We ran LDA on AuNb in #67 and found that its atomic volume is 16.9 Å3/atom.
When AsMg2Sb3Sr4 in #8 is calculated with r²SCAN, the lattice constant a is 17.49 angstrom, the lattice parameter b is 4.664 angstrom, the cell length c is 8.101 angstrom, the mass density is 4.219 g cm⁻³, the mean nearest-neighbour distance is 2.970 angstrom and the angle β between the conventional lattice vectors a and c is 90.40 degrees.
We ran evGW@r2SCAN on Br6CsRbSn2 in #155 and found that its calculated energy gap is 1.95 eV.
When Nb2VW in #225 is calculated with PET-OMat-S (machine-learned potential), the wavenumber of the lowest-lying optical phonon at the Brillouin zone centre (negative if imaginary) is 157.8 cm-1.
We ran PET-OMat-S (machine-learned potential) on MgO4Ti2 in #227 (biaxially strained by +3% in the (110) plane, cell otherwise fixed) and found that its wavenumber of the lowest-lying optical phonon at the Brillouin zone centre (negative if imaginary) is 144.8 cm-1.
We ran r2SCAN+rVV10 on Ni2PdSe4 in #65 and found that its ΔE_f is -0.23 eV per atom.
When Ba2LaO6Ta in #148 (uniaxially strained by +2.4% along [1-100]) is calculated with r2SCAN-L (remark: doubtful: the cells may differ in a second way, such as a distortion that only some of them made, so their differences needn't come from the stated change), the σ_uniaxial (tensile > 0) is 2.927 GPa.
We ran MS-B86bl on C3Si3Sn2 in #6 and found that its atomic volume is 15.2 Å3/atom.
When Mo2Ru in I4/mmm is calculated with r²SCAN, the wavenumber of the lowest-lying optical phonon at the Brillouin zone centre (negative if imaginary) is 101.4 cm-1.
When HgPb2Se6Sn3 in #8 is calculated with vdW-DF-cx, the calculated smallest valence-to-conduction band gap at the same k-point is 0.669 eV.
When BGa2P3 in #156 (uniaxially strained by +2.4% along [0001]) is calculated with GGA-PBEsol, the atomic volume is 17.4 Å3/atom.
We ran WC on CdI6RhTl in #149 and found that its ΔE_f is -0.58 eV per atom.